We ran r2SCAN+rVV10 on the reaction Zr-O + H2O → Zr-OH + H-O of one molecule with one Zr-O bond in amorphous ZrO₂ network (single site picked for low TS energy, d(Zr–O) = 1.99 Å, attacked Zr coordination 6 O, leaving O coordination 2 Zr, ∠Zr–O–Zr = 119°, results for the product) (remark: a learned potential made the glass; other bonds change too; the attacked bond doesn't fully break) and found that its Bader charge on the attacked Zr atom is 2.64 e, its Bader charge of the leaving oxygen is -1.33 e, its AIM charge on the oxygen atom from the reactant molecule is -1.32 e and its QTAIM charge of the transferred H atom is 0.64 e.

When the reaction Zr-O + H2O → Zr-OH + H-O of one molecule with one Zr-O bond in amorphous Zr₂Al₂O₇ network (at one 2.23 Å bond picked for a low transition state, with the attacked Zr bonded to 7 O, and the leaving O to 3 Zr at angles of 87° and 146° to the bond, before the molecule comes) is calculated with r2SCAN+rVV10 (remark: a learned potential made the glass), the Bader charge on the attacked Zr atom is 2.64 e and the Bader charge of the leaving oxygen is -1.28 e.

When the reaction Zr-O + H2O → Zr-OH + H-O of one molecule with one Zr-O bond in amorphous ZrSiO₄ network (at one 2.23 Å bond picked as typical, with the attacked Zr bonded to 7 O, and the leaving O to 4 Zr at angles of 97°, 109° and 140° to the bond, at the transition state) is calculated with r2SCAN+rVV10 (remark: a learned potential made the glass; other bonds change too; the attacked bond doesn't fully break), the Bader charge on the attacked Zr atom is 2.72 e, the Bader charge of the leaving oxygen is -1.34 e, the AIM charge on the oxygen atom from the reactant molecule is -1.33 e and the QTAIM charge of the transferred H atom is 0.60 e.